Computed values

AsSn$_2$Ta$_6$ (P-62m, No. 189) by optB88-vdW => density of states within about 0.2 eV of the Fermi level 0.833 states/eV per atom
Ga$_2$Se$_2$Te (R3m, No. 160) by optPBE-vdW => density of states within about 0.2 eV of the Fermi level 0.317 states/eV per atom
N$_5$SiZr$_4$ (R-3m, No. 166) by WC (remark: doubtful) => density of states within about 0.2 eV of the Fermi level 0.369 states/eV per atom
Ni$_7$W (P-6m2, No. 187) by DFT (LDA) => density of states within about 0.2 eV of the Fermi level 1.027 states/eV per atom
CuIn$_3$La$_3$Pt$_2$ (P-62m, No. 189) by r²SCAN+D3(BJ)-ATM => density of states within about 0.2 eV of the Fermi level 0.567 states/eV per atom
Co$_2$Si (Fm-3m, No. 225) by r²SCAN-L => density of states within about 0.2 eV of the Fermi level 1.416 states/eV per atom, mean Fermi velocity 3.015 10⁵ m/s, spin polarisation near the Fermi level -28.16 %, largest spin moment on one atom 0.176 μB
AlCu$_3$Pt (Imm2, No. 44) by DFT-r2SCAN => density of states within about 0.2 eV of the Fermi level 0.296 states/eV per atom
AuInNi$_4$ (Cmmm, No. 65) by r²SCAN+rVV10 => density of states within about 0.2 eV of the Fermi level 1.205 states/eV per atom
Pd$_2$Si$_3$ (P6$_3$/mmc, No. 194), in the Pd$_2$Ge$_3$ lattice by WC => density of states within about 0.2 eV of the Fermi level 0.330 states/eV per atom
Fe$_3$Pd$_5$Pt$_2$ (P4/mmm, No. 123), in the Fe$_3$Pt$_2$Ni$_5$ lattice by DFT-r2SCAN (remark: doubtful) => density of states within about 0.2 eV of the Fermi level 0.620 states/eV per atom
Co$_4$NbSc (F-43m, No. 216) by WC => density of states within about 0.2 eV of the Fermi level 1.303 states/eV per atom
Co$_2$Ga$_2$IrNi$_3$ (P-4m2, No. 115) by DFT-r2SCAN => density of states within about 0.2 eV of the Fermi level 0.562 states/eV per atom, spin polarisation near the Fermi level -45.87 %, largest spin moment on one atom 1.771 μB